DFT results

We ran LAK on r2SCAN geometries on an In atom (bonded to 5 O at 2.07 to 2.34 Å) in amorphous indium gallium zinc oxide with an atomic ratio of In:Ga:Zn = 3:1:2 (defect-free, quenched sample 6) (remark: such values missed their lab check, which had only other elements; a learned potential made the glass; the sign means little, as η is near 1) and found that its ¹¹⁵In quadrupolar coupling constant C_Q is 178 MHz.
When a nearest-neighbor V_Si–Al_Si pair in diamond cubic silicon (charge 0, spin 1/2, about C2h symmetry, nucleus: Si with 3 Si at 2.35 to 2.40 Å and 1 Al at 2.78 Å, 3.69 Å from the atom with the most spin, mean of 4 alike) is calculated with r2SCAN on HSE06 geometries (remark: sensitive to the k-mesh), the integrated spin magnetization in the atom's Voronoi volume is 0.054 electrons.
When an isolated pair of neutral B and K atoms (lowest electronic state found, spin-unrestricted) is calculated with scalar-relativistic r2SCAN, the net number of unpaired electrons at 2.2 Å is 2.
When slip by 1/2[110] on (001) in AlN [F-43m] (between atomic planes 1.09 Å apart) is calculated with DFT-r2SCAN (remark: not checked against measurements), the unstable stacking energy, atoms relaxed only perpendicular to the fault plane is 5510 mJ/m², the fractional slip displacement at the energy maximum, relaxed only along the plane normal is 0.5 and the ideal shear strength (atoms relaxed only normal to the slip plane) is 57.29 GPa.
We ran ωB97M-V/SMD//B3LYP-D4 on the third transition state in the aqueous cleavage of the B-N bond of B(NH2)(OH)-NHB(NH2)2 (a cluster model of boron nitride) by F⁻ (3 further explicit waters, etchant at 1 mol/L, associative path; at this point: B-N breaks) and found that its B-N Wiberg bond order (bond to the leaving group) is 0.23, its IAO-derived charge of the boron center is 0.92 e and its IAO charge q(N) of the leaving atom is -0.81 e.
We ran HSE06 on r2SCAN geometries on an O atom (bonded to 2 In, 1 Ga and 1 Zn; 2.80 Å from the defect) at interstitial H (charge -1; as H on metal; nearest metals In at 1.9 Å, In at 1.9 Å, Ga at 2.8 Å, Ga at 2.8 Å and Zn at 3.2 Å) in InGaZnO₄ in the amorphous state (remark: such values missed their lab check; a learned potential made the glass; usually not the lowest form at this charge; includes a lasting rearrangement of the glass) and found that its NQCC C_Q for ¹⁷O is -2.39 MHz.
We ran RPBE on r2SCAN+rVV10 geometries on single Zn adatom on a free-standing h-BN monolayer containing a single B vacancy (remark: the same calculation in r2SCAN+rVV10 missed its lab check) and found that its adsorption energy at the most stable site, relative to the isolated atom (positive = bound) is 4.01 eV, its transition-state energy for penetration relative to the free atom is -3.19 eV, its energy at the most stable site relative to an adatom on the pristine sheet is -4.11 eV and its saddle-point energy for permeation through the sheet, relative to an adatom on the pristine sheet is -3.29 eV.
We ran DD-r2SCAN on a nearest-neighbor Hᵢ–N_C pair in cubic diamond (carbon) (in its lowest form at each charge) and found that its minimum principal component of the elastic dipole tensor for q = 0 (positive = expansive) is -0.7 eV, its second-largest principal component of the elastic dipole tensor for charge state 0 (positive if the defect expands the lattice) is -0.7 eV and its P_1 in the 0 charge state (elastic dipole principal values ordered P_1 ≥ P_2 ≥ P_3, positive for dilatation of the crystal) is 41.9 eV.
We ran B3LYP-D4/C-PCM on the second transition state in the aqueous cleavage of the Si-Si bond of SiH(OH)-SiH2 in the ring SiH(OH)(SiH2)4 (a cluster model of amorphous silicon) by HF2⁻ (3 further explicit waters, etchant at 1 mol/L, associative path; at this point: Si-Si breaks) and found that its length of the Si–Si bond to the leaving group is 3.170 angstrom and its imaginary frequency magnitude is 86 cm-1.
We ran HSE06 on r2SCAN+rVV10 geometries on wurtzite GaN with Sc on an Ga site paired with a vacant N site at the 180° domain wall on (101̄0) (the zigzag inversion boundary IDB*, charge +1, defect at (0.333, 0.667, 0) and (0.333, 0.667, -0.5) of the non-polar parent's cell, one defect per 99 Å² of wall) (remark: not checked against measurements; uncorrected for its images' field, which can attract the wall) and found that its defect binding energy at the domain wall, where positive values favour binding is 0.417 eV and its unsigned energy difference of the defect between the two domains is 0.007 eV.
We ran PBE0-D3(BJ) on the gas-phase reaction Ti(vinyl)(NMe2)3 → TiH(NMe2)3 + C2H2 and found that its absolute value of the TS imaginary frequency is 207 cm-1, its internuclear distance of the partially broken C-H bond in the activated complex is 1.960 angstrom, its internuclear distance of the partially broken Ti-C bond in the activated complex is 2.426 angstrom and its transition-state Ti-H bond length (bond being formed) is 1.736 angstrom.
When AlB2-type tantalum diboride [P6/mmm] ((11-20) top surface, current along [0001], single crystal with fully diffuse surfaces) is calculated with r2SCAN + a Boltzmann size-effect model (remark: not checked against measurements; its bulk resistivity comes from a calculation that missed its lab check), the ρ_film (5 nm, 295 K) is 16.8 micro-ohm cm, the ρ_film (10 nm, 295 K) is 13.8 micro-ohm cm and the ρ_film (20 nm, 295 K) is 12.4 micro-ohm cm.
When a free-standing (-101) film of 8 cation layers cut from monoclinic (P21/c) Hf0.5Zr0.5O2 (Hf and Zr in alternate planes, with 1 × (3 O replaced by 2 N) on each face per 35 Å² cell) is calculated with r2SCAN+rVV10 (remark: not checked against measurements), the mean bond length of N bound to 4 cations (inside the film) is 2.16 Å and the mean Bader charge of N bound to 4 cations (inside the film) is -1.72 e.
When an O atom (neighbours In at 2.12 Å (which has 5 O), In at 2.15 Å (5 O), In at 2.27 Å (6 O), In at 2.40 Å (5 O); 2.55 Å from the defect) at interstitial H (charge -1; as H on metal; nearest metals In at 1.9 Å, In at 2.0 Å, In at 2.8 Å, In at 3.1 Å and In at 3.4 Å) in amorphous indium gallium zinc oxide with an atomic ratio of In:Ga:Zn = 2:2:1 is calculated with r2SCAN ΔSCF (remark: not checked against measurements; a learned potential made the glass; usually not the lowest form at this charge; without the cell's charged background, about 0.2 eV higher per unit of positive charge), the ΔE_B(O 1s) with respect to the pristine-film O average is -0.88 eV.
We ran optB88-vdW//r2SCAN+rVV10 on MoOCl4 adsorbed on a full inhibitor layer of bis(dimethylamino)dimethylsilane (bound by SiMe2(NMe2)2 + H* → SiC4H12N* + C2H7N; 1.8 per nm²), less one molecule per cell, on amorphous Al₂O₃ surface bearing 7.2 OH groups per nm² (1.11 nm² cell) (remark: not checked against measurements; one patch of a glass that a learned potential made; the slab has a lower form) and found that its energy change on adsorption of the intact molecule (negative if bound) is -1.03 eV.
When monoclinic P21/c ZrO₂ doped with 6.25% Ge on the cation sites (clamped to the polar phase's (111) plane at +2% biaxial strain, in its own lowest orientation, one quasi-random Zr30Ge2O64 cell) is calculated with DFT-r2SCAN (remark: not checked against measurements), the calculated band gap (counting any defect levels) is 4.0 eV.
When the gas-phase dissociative electron attachment e⁻ + BF3(OH2) → BF2(OH2)⁻ (as loosely held pieces) + F is calculated with r2SCAN-D4//ωB97X-D3(BJ) (remark: not checked against measurements), the thermodynamic threshold energy at 0 K is 5.93 eV.
We ran DD-r2SCAN on a nearest-neighbor O_As–C_As pair in zinc-blende aluminum arsenide (in its lowest form at each charge) (remark: the pair may not be bound; not checked against measurements) and found that its lowest principal elastic dipole moment at charge -2 and E_F = E_v (positive sign: defect expands the lattice) is -31.4 eV, its intermediate principal value of the force dipole tensor (elastic dipole, positive for dilation of the crystal) in the -2 charge state, E_F at the valence band top is -28.2 eV and its maximum eigenvalue of the elastic dipole tensor P_ij for q = -2 and E_F = E_VBM (positive = expansive) is -14.8 eV.
When an O atom (bonded to 2 In and 1 Zn at 1.91 to 2.12 Å) in a-InZnO (In:Zn = 2:1) (defect-free, quenched sample 1) is calculated with DFT-r2SCAN (remark: such values missed their lab check; a learned potential made the glass), the NQCC C_Q for ¹⁷O is 4.51 MHz and the asymmetry η_Q of the quadrupole coupling tensor is 0.27.
When a free-standing (101) film of 8 cation layers cut from polar orthorhombic (Pca21) ZrO2 (polar axis c, at +3% biaxial strain, bare) is calculated with r2SCAN+rVV10 (remark: not checked against measurements; it may have no barrier to the lower form; only metastable), the mean cation–O bond length for 2-coordinate O on the negatively polarized surface is 1.99 angstrom, the average Bader charge of 2-fold cation-coordinated oxygen at the negatively polarized surface is -1.25 e, the mean cation–O bond length for 3-coordinate O on the negatively polarized surface is 2.17 angstrom and the average Bader charge of 3-fold cation-coordinated oxygen at the negatively polarized surface is -1.35 e.
We ran PBEsol on HSE06 geometries on a nearest-neighbor V_N–C_N pair in β-silicon nitride (charge -1, spin 1/2, on the N site with 3 Si at a mean 1.73 Å and the N site with 3 Si at a mean 1.74 Å, about Cs symmetry, nucleus: N with 3 Si at 1.72 to 1.77 Å, 1.77 Å from the atom with the most spin) and found that its ¹⁴N isotropic hyperfine coupling constant is 30.6 MHz, its dipolar hyperfine coupling T of ¹⁴N (A∥ = A_iso + 2T) is 3.62 MHz, its ¹⁴N nuclear quadrupole coupling constant is -2.11 MHz and its integrated spin magnetization in the atom's Voronoi volume is 0.080 electrons.
We ran ωB97M-V/SMD//B3LYP-D4 on the second transition state in the aqueous cleavage of the Sn-O bond of Sn(CH3)(OH)2-OSn(OH)2CH3 (a cluster model of a tin-oxo resist) by HF2⁻ with NH4⁺ (3 further explicit waters, etchant at 1 mol/L, its parts already together, a path on which the metal first binds the new group; at this point: Sn-F forms) and found that its Sn-O Wiberg bond order (bond to the leaving group) is 0.66, its IAO-derived charge of the tin center is 1.85 e, its IAO charge q(O) of the leaving atom is -1.00 e and its WBI(Sn–F, forming) is 0.05.
We ran rev-vdW-DF2 on Hf(HCl)NCl₃/HfN(100) with mixed Hf/N termination (remark: the program warned about an electronic state) and found that its closest Hf(ads)–N(surf) contact is 2.19 angstrom, its shortest adsorbate-surface Hf-Hf bond length is 3.01 angstrom, its closest Cl(ads)–Hf(surf) contact is 2.60 angstrom, its closest N(ads)–Hf(surf) contact is 1.97 angstrom, its maximum Hf–Cl bond distance in the adsorbate is 2.81 angstrom and its chlorine–hydrogen bond length in the adsorbate is 1.31 angstrom.
We ran harmonic transition-state theory on rev-vdW-DF2 on the reaction Ru(CH2CHCHCH2)(CO)3* → Ru(CO)3* + CH2CHCHCH2* on Ru(0001) (remark: this method missed its lab check on barriers) and found that its log10 of the forward rate coefficient in s⁻¹ at 200 °C is 9.9, its log10 of the forward rate coefficient in s⁻¹ at 300 °C is 10.5, its log10 of the forward rate coefficient in s⁻¹ at 400 °C is 10.9, its log10 of the reverse reaction rate per site in s⁻¹ at unit coverages and 300 °C is 8.8 and its log10 of the reaction probability per gas-surface collision at 300 °C is 0.0.
When the aqueous-phase oxidation of Ge(SiH₃)(OH)₂-SiH₃ (a cluster representing SiGe) at the Ge-Si bond by the ClO⁻ ion (3 further explicit waters, etchant at 1 mol/L, multistep oxidation) is calculated with r2SCAN-D4/SMD//B3LYP-D4 (remark: this method missed its lab check; the change with temperature is unreliable; ωB97M-V's barriers for Ge and SiGe are far above those from measured etch rates), the decadic logarithm of the Eyring–Polanyi rate per bond in s⁻¹ at 80 °C with etchant at 1 mol dm⁻³ is 6.2.
We ran r2SCAN+rVV10 on one NH3 molecule in Si₄O₅N₂ in the amorphous state (at one cell's lowest site, centred 2.41 Å from the nearest atom of the undisturbed glass, closest contact H to O 1.53 Å, at rest) (remark: a learned potential made the glass; bonds of the glass change) and found that its harmonic vibrational frequency of the guest's 7th highest mode with the glass atoms frozen is 920 cm-1, its harmonic vibrational frequency of the guest's 8th highest mode with the glass atoms frozen is 880 cm-1, its harmonic vibrational frequency of the guest's 9th highest mode with the glass atoms frozen is 590 cm-1, its harmonic vibrational frequency of the guest's 10th highest mode with the glass atoms frozen is 390 cm-1, its harmonic vibrational frequency of the guest's 11th highest mode with the glass atoms frozen is 300 cm-1 and its harmonic vibrational frequency of the guest's 12th highest mode with the glass atoms frozen is 230 cm-1.
We ran r2SCAN+rVV10 on the removal of one surface atom as Co(g) on initially bare CoSi2(111), ending in a Si-Co-Si trilayer, after adsorbing 16.4 F per nm² (1.10 nm² cell) (remark: not checked against measurements; a rebuilt layer, which a real surface needn't reach; an upper bound; r2SCAN+rVV10's magnetism here may be an artefact) and found that its energy cost of removal at the easiest site found, with any ligands abstracted from the surface is 5.03 eV.
When an O atom (bonded to C; one of 3 alike) of intact adsorbed Mo(CO)6 on bare RuAl(110) (coverage 1.00 per nm²) is calculated with r2SCAN on r2SCAN+rVV10 geometries (remark: at best metastable, as a reacted form is lower; a charge-transfer final state, so the main line may lie higher), the Bader charge of O with the core hole (hole charge included) is -0.71 e and the adsorbate's uptake of Bader electrons in response to core ionisation (overstates the charge transfer) is 0.85.
We ran r2SCAN+rVV10 on one Cr atom on free-standing monolayer 1T-HfS2 with two S vacancies, one in each face and as close as they can be (at the transition state for passing through) and found that its distance of the atom from the monolayer mid-plane is 0.26 angstrom, its QTAIM charge of Cr is 0.14 e, its d_min(Cr–S) is 2.46 angstrom, its d_min(Cr–Hf) is 2.64 angstrom and its sheet deformation energy is 0.68 eV.
We ran HSE06 + Boltzmann transport with a constant mean free path on Pb₃Sr₂ [P4/mbm] (r2SCAN structure) (remark: not checked against measurements) and found that its transverse orbital magnetoresistance Δρ/ρ at Bλ = 100 T nm (averaged over three axes) is 2.6 %, its transverse orbital magnetoresistance Δρ/ρ at Bλ = 1000 T nm (averaged over three axes) is 43 %, its orbital Δρ/ρ (B ∥ I, three-axis average, Bℓ = 100 T nm) is 1.2 % and its orbital Δρ/ρ (B ∥ I, three-axis average, Bℓ = 1000 T nm) is 17 %.
When Ir(acac)3 adsorbed on Ir(111) precovered with 1.9 acac per nm² (1.61 nm² cell, acac: acetylacetonate) is calculated with rev-vdW-DF2, the net charge of the adsorbed species by Bader analysis is -0.02 e, the adsorption-induced work function change is 0.00 eV and the harmonic ν_max of the adsorbate is 3105 cm-1.
We ran HSE06 ΔSCF on r2SCAN+rVV10 geometries on a W atom (bonded to 6 F, and to 2 O of the surface) of intact adsorbed WF6 on hydroxylated monoclinic HfO2(-111), with 2.3 terminal OH and 2.3 bridging OH per nm² (coverage 0.76 per nm²) (remark: its lab check passed, but had no case like this; its calibration, in a metal, may not carry over; less sure, as electrons probably drifted into a level that the hole pulls down; functionals disagree widely; less sure for a transition metal in a compound) and found that its W 4f7/2 BE (vs. E_vac of the adsorbate-free surface, one-point calibration to experiment) is 43.24 eV.